the Al adatom on fcc Al(311), ideal cut by r2SCAN + transition-state theory with an assumed prefactor (remark: this method missed its lab check; no saddle was resolved above the path's highest minimum; the saddle point is unconfirmed) → log10 of the defect's own diffusion coefficient in cm²/s at 300 °C (along [0-11]) -5.6, log10 of the surface mass-transport diffusivity δD in cm³/s at 100 °C (along [0-11]) -18.2, log10 of the surface mass-transport diffusivity δD in cm³/s at 300 °C (along [0-11]) -15.6, log10 of the surface mass-transport diffusivity δD in cm³/s at 400 °C (along [0-11]) -14.8
VSi2 (P6222), V vacancy by RPBE + transition-state theory with r2SCAN vibrations (remark: the same calculation in r2SCAN missed its lab check on diffusion in compounds; a lower path may exist; uses lower magnetic states in which it wasn't relaxed) → log10 of the defect's own diffusion coefficient in cm²/s at 300 °C (in the basal plane) -39.9
Si adatom on IrSi(010) (MnP-type, Ir/Si-terminated), ideal cut by r2SCAN + transition-state theory with r2SCAN vibrations (remark: this method missed its lab check on pure metals' adatoms; the perfect crystal would probably distort at 0 K; this ideal face wouldn't be stable in equilibrium; the crystal distorts easily, so it may depend on the cell) → log10 of the defect's own diffusion coefficient in cm²/s at 300 °C (along [100]) -9.7
hafnium disilicide (Cmcm), V_Si defect by r2SCAN + transition-state theory with r2SCAN vibrations (remark: this method missed its lab check on diffusion in compounds) → log10 of the defect's own diffusion coefficient in cm²/s at 300 °C (along c) -5.9
scandium monosilicide (Cmcm), Siᵢ defect by PBEsol + transition-state theory with r2SCAN vibrations (remark: the same calculation in r2SCAN missed its lab check on diffusion in compounds) → log10 of the defect's own diffusion coefficient in cm²/s at 300 °C (along a) -15.5
HfAl (Cmcm), Hf on Al's site paired with one Al vacancy by r2SCAN + transition-state theory with r2SCAN vibrations (remark: this method missed its lab check on diffusion in compounds; uses lower magnetic states in which it wasn't relaxed) → log10 of the defect's own diffusion coefficient in cm²/s at 300 °C (along c) -11.7
the Cu adatom on fcc Cu(111), ideal cut by r2SCAN + transition-state theory with r2SCAN vibrations (remark: this method missed its lab check; the barrier is too low for transition-state theory) → log10 of the defect's own diffusion coefficient in cm²/s at 300 °C -4.0, log10 of the surface mass-transport diffusivity δD in cm³/s at 100 °C -22.7, log10 of the surface mass-transport diffusivity δD in cm³/s at 300 °C -18.3, log10 of the surface mass-transport diffusivity δD in cm³/s at 400 °C -17.1
zirconium monosilicide (Cmcm), V_Zr defect by RPBE + transition-state theory with r2SCAN vibrations (remark: the same calculation in r2SCAN missed its lab check on diffusion in compounds; a lower path may exist) → log10 of the defect's own diffusion coefficient in cm²/s at 300 °C (along b) -38.8
Al₈Mo₃ (C2/m), V_Al defect, cell with β = 101° by RPBE + transition-state theory with r2SCAN vibrations (remark: the same calculation in r2SCAN missed its lab check on diffusion in compounds) → log10 of the defect's own diffusion coefficient in cm²/s at 300 °C (along b) -7.9
Al adatom on the Al-terminated (110) surface of C2/m CuAl, ideal cut, lowest-energy termination, cell with β = 125° by PBEsol + transition-state theory with r2SCAN vibrations (remark: the same calculation in r2SCAN missed its lab check on pure metals' adatoms; this ideal face wouldn't be stable in equilibrium; the path runs obliquely to this direction) → log10 of the defect's own diffusion coefficient in cm²/s at 300 °C (along [1-10]) -6.7
single aluminum adatom on the aluminum/ruthenium-terminated (112) face of Os₂Al₃-structured Ru₂Al₃, ideal cut, lowest-energy termination by RPBE + transition-state theory with r2SCAN vibrations (remark: the same calculation in r2SCAN missed its lab check on pure metals' adatoms; this ideal face wouldn't be stable in equilibrium; uses lower magnetic states in which it wasn't relaxed) → log10 of the defect's own diffusion coefficient in cm²/s at 300 °C (along [-110]) -8.4
Si surface vacancy on C40 NbSi₂(101̄0) (Si-terminated), top atoms shifted to the lowest form found in the cut's own cell by r2SCAN + transition-state theory with r2SCAN vibrations (remark: this method missed its lab check on pure metals' adatoms) → log10 of the defect's own diffusion coefficient in cm²/s at 300 °C (across [010]) -21.6, log10 of the surface mass-transport diffusivity δD in cm³/s at 100 °C (across [010], stoichiometric crystal) -45.9, log10 of the surface mass-transport diffusivity δD in cm³/s at 300 °C (across [010], stoichiometric crystal) -32.9, log10 of the surface mass-transport diffusivity δD in cm³/s at 400 °C (across [010], stoichiometric crystal) -29.3
PdAl (P2₁3), V_Al defect by r2SCAN + transition-state theory with r2SCAN vibrations (remark: this method missed its lab check on diffusion in compounds) → log10 of the defect's own diffusion coefficient in cm²/s at 300 °C -10.7
Os₂Al₃ (I4/mmm), V_Al defect by PBEsol + transition-state theory with r2SCAN vibrations (remark: the same calculation in r2SCAN missed its lab check on diffusion in compounds; uses lower magnetic states in which it wasn't relaxed) → log10 of the defect's own diffusion coefficient in cm²/s at 300 °C (along c) -20.1
the Au adatom on Al/Au-terminated fluorite AuAl2(110), ideal cut by RPBE + transition-state theory with r2SCAN vibrations (remark: the same calculation in r2SCAN missed its lab check on pure metals' adatoms; may depend on the cell's size; this ideal face wouldn't be stable in equilibrium) → log10 of the defect's own diffusion coefficient in cm²/s at 300 °C (across [-110]) -10.7
tantalum disilicide (P6₂22), V_Ta-V_Si divacancy by RPBE + transition-state theory with r2SCAN vibrations (remark: the same calculation in r2SCAN missed its lab check on diffusion in compounds; a lower path may exist) → log10 of the defect's own diffusion coefficient in cm²/s at 300 °C (in the basal plane) -26.5